Within LAK ΔSCF on r²SCAN geometries, an In atom (neighbours O at 2.14, 2.16, 2.20, 2.25 and 2.45 Å; H at 1.80 Å; nearest metal Ga at 3.10 Å; 1.8 Å from the defect) at an O vacancy holding one H (charge -1; as H on metal; the missing O was bonded to 2 In and 1 Zn; nearest metals In at 2.0 Å, In at 2.1 Å, Zn at 2.7 Å, Zn at 3.5 Å and In at 3.6 Å) in amorphous InGaZnO4 of low density (5.53 g/cm³) (remark: not checked against measurements; a learned potential made the glass; it may ionize in a larger cell; metals trap two of the electrons, and in HSE06 such forms are almost never as stable as charge +1; without the cell's charged background, about 0.2 eV higher per unit of positive charge) is found to have a ΔBE(In 3d) relative to the In mean in the defect-free film of 0.12 eV.